Computed values

At the r2SCAN shifted to the HSE06 gap level, K₂Al₂H₂O₃ [#12] shows a RI (589 nm, ⊥ bc plane) of 1.57, a refractive index along the b axis at 589 nm of 1.58 and an index of refraction for c-polarized light (589 nm) of 1.60.

According to r2SCAN+rVV10 shifted to the HSE06 gap, C₈H₇EuO₉S [#2] has a refractive index at 589 nm in a direction 52° from the b axis of 1.61, an index of refraction at 589 nm along a principal axis tilted 33° from a of 1.79 and a n(589 nm) at 22° from c of 1.89.

According to r2SCAN+rVV10 shifted to the HSE06 gap, C₈H₈O₆Zn [#15] has a refractive index along the b axis at 589 nm of 1.75, an index of refraction at 589 nm along a principal axis tilted 47° from a of 1.77 and a n(589 nm) at 34° from c of 1.88.

According to r2SCAN shifted to the HSE06 gap, Ra₂CmF₈ [#12] has a refractive index along the b axis at 589 nm of 1.76, a n(589 nm) at 3° from c of 1.77 and a 589 nm index of refraction with vibration direction approximately normal to (100) of 1.85.